formula  symmetry  system  theory  remark  result
Mn₂Ga₂Se₅  -  sheet  DFT (LDA)  not the ground state; doubtful  spin polarization near E_F -4.69 %
rhombohedral vanadium diselenide  R3m, rhombohedral  -  r2SCAN+D3(BJ)  -  spin polarization near E_F 45.06 %; largest atomic spin magnetic moment 1.271 Bohr magnetons
tetragonal ordered IrCoSi₀.₅Ge₀.₅  P4mm, tetragonal  SL with (m, n) = (1, 1)  MS2  -  spin polarization near E_F -20.01 %; largest atomic spin magnetic moment 1.237 Bohr magnetons
monoclinic IrCo₄Ni  C2, monoclinic  -  DFT-PBEsol  -  spin polarization near E_F -25.89 %; largest atomic spin magnetic moment 1.665 Bohr magnetons
CoIrAl2  P4/mmm  2 + 2 superlattice  DFT (r2SCAN)  -  spin polarization near E_F 35.41 %; largest atomic spin magnetic moment 0.540 Bohr magnetons
FeCo4Pd3  I4/mmm  -  DFT-PBEsol  -  spin polarization near E_F -63.64 %
BaCo3Pb2  P6/mmm  -  DFT (LDA)  doubtful  spin polarization near E_F -20.81 %; largest atomic spin magnetic moment 0.205 Bohr magnetons